Simulation summary

Ta2NbN3 [R32], +1.6% biaxial strain parallel to (10-10), zero out-of-plane strain by SevenNet-l3i5 (machine-learned potential) → E_strain 14.48 meV/atom, average in-plane stress (tensile positive) 12.84 GPa
Al2PAs [Pm] by RPBE+D3 → me* 0.31 m_e
HfZr2TiO8 [C222] by DFT (PBE) (remark: doubtful: it includes the strain energy of another functional's geometry) → formation energy from the elements -3.33 eV/atom
MnPtNi2 [Pmm2], (001) biaxial strain, ε = -2% by DFT (PBEsol) → longest Mn–neighbour distance in the first coordination sphere 2.657 Å, out-of-plane strain normal to (001) 1.785 %